Calculated properties

compound; case; method; remark; log10 of the first-order rate constant for reaction of the adsorbed species, in s⁻¹, at 250 °C
amorphous SiO₂ with 4.1×10¹⁴ OH/cm²; "reaction [C2H3O2]* + Hf(NMe2)4 → NMe2* + [C2H3O2]Hf(NMe2)3 (Hf(NMe2)4 = tetrakis(dimethylamido)hafnium) at a full inhibitor layer of acetic acid (bound by AcOH + OH* → C2H3O2* + H2O; 3.4 per nm²), less one molecule per cell,, supercell area 1.45 nm², p_gas = 10 Pa"; transition-state theory on rev-vdW-DF2//r²SCAN+rVV10; "not checked against measurements; an unconfirmed saddle; one patch of a glass that a learned potential made; the slab has a lower form; with estimated vibrations"; 8.9